* alpha-CoI2 (space group P-3m1): DFT-HSE06 calculated direct band gap 2.71 eV, calculated electronic band gap E$_{g}$ with SOC included 2.37 eV
* KSb(PO$_{4}$)$_{2}$ (space group R$\bar{3}$): DFT-HSE06 calculated direct band gap 5.39 eV, calculated electronic band gap E$_{g}$ with SOC included 5.22 eV, calculated minimum vertical band gap in the presence of SOC 5.39 eV
* RbCdGeAs$_{2}$ (space group P$\bar{1}$): DFT-HSE06 calculated direct band gap 1.44 eV, calculated electronic band gap E$_{g}$ with SOC included 1.34 eV
* Rb2K2RuO4 (space group C2/m): DFT-HSE06 calculated direct band gap 2.13 eV
* SnWO4 (space group P2/c): DFT-r2SCAN calculated direct band gap 2.46 eV, calculated electronic band gap E$_{g}$ with SOC included 2.32 eV [lab value: SnWO4 (β, P213): band gap = 2.7 eV (approximate)]
* Li4RaBi2 (space group R-3m): DFT-HSE06 calculated direct band gap 0.95 eV, calculated electronic band gap E$_{g}$ with SOC included 0.24 eV, calculated minimum vertical band gap in the presence of SOC 0.34 eV
* Rb$_{2}$Ba(SeO$_{3}$)$_{2}$ (space group R$\bar{3}$m): DFT-HSE06 calculated direct band gap 5.25 eV, calculated electronic band gap E$_{g}$ with SOC included 5.23 eV
* Ba$_{4}$Bi$_{2}$O (space group I4mm): DFT-HSE06 calculated direct band gap 1.07 eV, calculated electronic band gap E$_{g}$ with SOC included 0.49 eV, calculated minimum vertical band gap in the presence of SOC 0.49 eV